First-principles data

compound  symmetry  system  method  VBM depth below vacuum [eV]  experimental value
F$_6$MnSi  R-3  (10-14) face, outermost layer F, subsurface F and MnSiF$_2$, from the bulk band edges  HSE06  9.31  -
CuLuSe$_3$Sr  Cmcm  (130) face, outermost layer Cu, subsurface SrSe, from the bulk band edges  r²SCAN  4.13  -
TlGdTe2  R-3m  (10-17) surface, ending in half a plane of Tl over Te, from the bulk band edges  HSE06  3.94  -
Ba$_2$O$_{16}$Ti$_7$  R-3  (11-23) face, outermost layer 2 O, subsurface 3 O, from the bulk band edges  HSE06  6.88  -
BaMo$_2$O$_{16}$P$_4$  P2$_1$/c  (010) face, outermost layer a half-occupied layer of O, subsurface a half-occupied layer of O, MoP, O, O, O, O, P, O, O, Ba, O, O, P, O, O, O, O, MoP, 2 O, 2 O and MoP, from the bulk band edges  HSE06  7.84  -
pyrite-type OsS$_2$  -  (100) face, outermost layer S, subsurface Os, from the bulk band edges  HSE06  5.53  -
zinc-blende CdSe  -  (110) face, outermost layer CdSe, subsurface CdSe, from the bulk band edges  r²SCAN+rVV10  5.97  CdSe (phase not stated): ionisation energy = 6.62 eV (single crystal, (110) face, 1x1 surface)
3R-AgO$_2$Sc  -  (11-20) face, outermost layer AgO2Sc, subsurface AgO2Sc, from the bulk band edges  r²SCAN  4.95  -
GeSSb$_4$Te$_6$  P-3m1  (0001) face, outermost layer Te, subsurface Sb and S, from the bulk band edges  r²SCAN+rVV10  4.63  -
ordered Cd$_{0.5}$Zn$_{0.5}$S  Cm  (30-1) face, outermost layer Cd$_2$Zn$_2$S$_3$, subsurface S, from the bulk band edges  r²SCAN  6.32  -
AuRhS$_2$  R-3m  (01-12) face, outermost layer S, subsurface AuRh, from the bulk band edges  r²SCAN  5.84  -
Ca$_2$ClFeO$_3$  P4/nmm  (102) face, outermost layer O, subsurface Fe, Ca, O and O, from the bulk band edges  r²SCAN+U  4.83  -
BaP2O6  P21/c  (001) surface, ending in O over P, from the bulk band edges  r²SCAN  8.87  -
Cu$_2$SSe$_3$SiZn  Cm  (110) face, outermost layer a half-occupied layer of Se, subsurface Zn, from the bulk band edges  r²SCAN  5.10  -
orthorhombic BaCu$_2$S$_2$  -  (210) face, outermost layer Cu, subsurface Cu and Ba, from the bulk band edges  r²SCAN  3.69  -
Sc2O3  R-3c  (01-12) surface, ending in O over Sc, from the bulk band edges  r²SCAN  5.98  -
AgAl$_2$CuTe$_4$  I-4  (110) face, outermost layer AgAlTe$_2$, subsurface CuAlTe, from the bulk band edges  r²SCAN+rVV10  5.16  -
F$_7$Rb$_3$Ti  P4/mbm  (110) face, outermost layer a half-occupied layer of Rb$_2$F$_2$, subsurface Rb, from the bulk band edges  r²SCAN  6.13  -
Ca3CuIrO6  C2/c  (110) surface, ending in CaO over O, from the bulk band edges  r²SCAN  3.74  -
CuLaOS  P4/nmm  (101) face, outermost layer La, subsurface CuO, from the bulk band edges  r²SCAN  2.68  -
reidite (O$_4$SiZr)  -  (110) face, outermost layer 2 O, subsurface ZrSi, from the bulk band edges  r²SCAN  7.73  -
Ca2YSbO6  R-3  (11-20) surface, ending in O over O and O, from the bulk band edges  r²SCAN  6.32  -
CrO$_9$V$_3$  C2/c  (10-1) face, outermost layer O, subsurface O, from the bulk band edges  HSE06  9.83  -
CdCl$_5$Cs$_3$  I4/mcm  (110) face, outermost layer a half-occupied layer of Cs$_2$Cl$_2$, subsurface CsCl$_2$, from the bulk band edges  HSE06  6.83  -